r2SCAN+rVV10 run on a-Al2SiO5, one triplet O2 molecule, static, min.-energy site, 1 cell, d(center–nearest atom) = 2.53 Å in pristine glass, min. contact d(O···O) = 2.70 Å (remark: a learned potential made the glass; the search can miss sites where the gas takes an electron or reacts) finished: Bader charge of the molecule = -0.05 e, share of the free molecule's spin that stays on it = 0.98, bond length in the molecule = 1.227 Å, largest displacement of an atom of the glass = 0.14 Å, strain energy of the glass = 0.05 eV
PBE0-D3(BJ)//ωB97X-D3(BJ) run on HNC + O channel of gas-phase HNCO dissociation, parent molecule: isocyanic acid (remark: not checked against measurements) finished: bond dissociation energy at 0 K = 6.00 eV
LAK on r2SCAN geometries run on In-Zn-O in the amorphous phase (In:Zn at. ratio 1:1), O vacancy (charge +1; the missing O was bonded to 1 In and 2 Zn; nearest metals Zn at 1.8 Å, In at 2.0 Å, Zn at 2.3 Å, Zn at 3.4 Å and Zn at 3.5 Å) (remark: not checked against measurements; a learned potential made the glass; this form is never the stable one in HSE06) finished: standard deviation of the whole ESR pattern from In, Ga and H hyperfine splittings = 323.4 mT, standard deviation of the whole ESR pattern from In, Ga and H hyperfine splittings (without the nucleus that adds most) = 4.2 mT, participation ratio of the spin (as a share of a cell of about 160 atoms) = 0.048
HSE06 run on one N atom replacing one O atom in amorphous Ga-Zn oxide (Ga:Zn atomic ratio 5:1), O site originally coordinated by two Ga at 1.80 and 1.83 Å and one Zn at 2.03 Å (remark: a learned potential made the glass; not checked against measurements, and a related check on crystals missed; one site in one model) finished: transition level above valence band (+1/-1) = 2.04 eV
RPBE on r2SCAN+rVV10 geometries run on a shorted capacitor of polar (Pca21) HfO2 (111) between N-ended MoN(0001) electrodes, 6 cation planes thick, NiAs-type MoN strained to fit the film, abrupt single-domain model, polarization counted from cubic fluorite (remark: not checked against measurements; the electrode is strained by up to 5.9%; an electrode reconstructed) finished: out-of-plane electric field in the film (negative if it opposes the polarization) = -1.3 MV/cm
RPBE//r2SCAN+rVV10 run on (010) surface of fluorinated β-Ga2O3, 11.6 F atoms/nm², reaction Ga(Me2amd)* + F* + H(Me2amd)(g) → Ga(Me2amd)2* + HF(g) (Me2amd = N,N'-dimethylacetamidinate) at a top Ga atom (originally bonded to 3 F and 2 O), lateral cell area of 1.37 nm² (remark: not checked against measurements; a state may be metastable; the surface is metastable, as it has a lower form) finished: reaction energy of the ligand's uptake = 1.50 eV
r2SCAN run on In-Ga-O in the amorphous phase (In:Ga at. ratio 3:1), O atom (bonded to 4 In; 3.17 Å from the defect) at interstitial H (charge +1; as a hydroxyl; nearest metals In at 2.5 Å, In at 2.6 Å, In at 2.8 Å, In at 2.9 Å and In at 2.9 Å) (remark: such values missed their lab check; a learned potential made the glass) finished: quadrupole coupling C_Q of ¹⁷O = -0.92 MHz, field-gradient asymmetry η = 0.57
ωB97X-D3(BJ) run on reactant-side complex along the gas-phase abstraction path from AlF3 + SiH3 to AlF2 + SiH3F, in the doublet electronic state finished: Al-F distance (bond that the reaction breaks) = 1.65 Å, Al-F Mayer bond order (bond that the reaction breaks) = 1.09, Si-F distance (bond that the reaction forms) = 3.37 Å, Si-F Mayer bond order (bond that the reaction forms) = 0.00